Simulation summary

Calculations on Y2TiMnSi2 (space group P-4m2) with DFT-r2SCAN yield a unscreened plasma energy of free electrons of 2.10 eV, a least unscreened plasma energy over polarisations of 1.38 eV, a lowest plasmon of 15.40 eV, a sunlight absorbed by an opaque piece of 53 %, a daylight through a 10 nm film of 29 % and a width of hyperbolic range of 0.00 eV.
Calculations on the barium aluminum tin germanide Ba3Al2SnGe (space group #44) with DFT-r2SCAN yield a unscreened plasma energy of free electrons of 1.98 eV, a least unscreened plasma energy over polarisations of 0.60 eV, a lowest plasmon of 0.59 eV, a width of clear window above plasmon of 0.00 eV, a sunlight absorbed by an opaque piece of 59 % and a daylight through a 10 nm film of 30 %.